Simulation summary

With r2SCAN+rVV10, we obtain for a Hf atom (in C12H33HfN4; bonded to 4 N, and to O of the surface) of reacted Hf(NEtMe)4 (turned into C12H33HfN4 (with H from the slab, on O)) on hydroxylated bixbyite In2O3(111) substrate with 3.4 × 10¹⁴ bridging OH groups/cm² (areal coverage of 0.56 per square nanometer) (remark: other products may be lower) a shortest Hf–N bond length of 2.05 angstrom, a longest Hf–N bond of 2.35 angstrom, a distance from adsorbate Hf to the bonded surface O atom of 2.11 angstrom and a z − z(top heavy atom of the adsorbate-free surface) of 2.0 angstrom.
With r2SCAN+rVV10, we obtain for a Hf atom (bonded to 4 N, and to O of the surface) of intact adsorbed Hf(NEtMe)4 on amorphous Al2O3 surface with OH at an areal density of 7.2 nm⁻² (areal coverage of 0.45 per square nanometer) (remark: one small patch, and a learned potential made the glass; the surface is metastable, as it has a lower form; at best metastable, as a reacted form is lower) a shortest Hf–N bond length of 2.02 angstrom, a longest Hf–N bond of 2.28 angstrom, a distance from adsorbate Hf to the bonded surface O atom of 2.57 angstrom and a z − z(top heavy atom of the adsorbate-free surface) of 1.2 angstrom.
Calculations on a Hf atom (bonded to 3 N and 2 C, and to 2 O of the surface) of intact adsorbed HfCp(NMe2)3 on hydroxylated monoclinic ZrO2(-111) surface (4.5 bridging OH/nm²) (areal coverage of 0.75 per square nanometer) with r2SCAN+rVV10 (remark: partly dissociated, with a bond stretched by over 18%; at best metastable, as a reacted form is lower; a bond of the surface opens) yield a shortest Hf–N bond length of 2.11 angstrom, a longest Hf–N bond of 2.23 angstrom, a shortest Hf–C bond length of 2.58 angstrom, a longest Hf–C bond of 2.83 angstrom, a smallest r(Hf–O) to a substrate atom of 2.09 angstrom and a longest Hf–O bond length to the surface of 2.34 angstrom.
Calculations on a Hf atom (bonded to 3 N and 2 C, and to 2 O of the surface) of intact adsorbed HfCp(NMe2)3 on hydroxylated monoclinic HfO2(001) surface (7.6 bridging OH/nm²) (areal coverage of 0.95 per square nanometer) with r2SCAN+rVV10 (remark: partly dissociated, with a bond stretched by over 18%; at best metastable, as a reacted form is lower) yield a shortest Hf–N bond length of 2.04 angstrom, a longest Hf–N bond of 2.25 angstrom, a shortest Hf–C bond length of 2.55 angstrom, a longest Hf–C bond of 2.73 angstrom, a smallest r(Hf–O) to a substrate atom of 2.20 angstrom and a longest Hf–O bond length to the surface of 2.41 angstrom.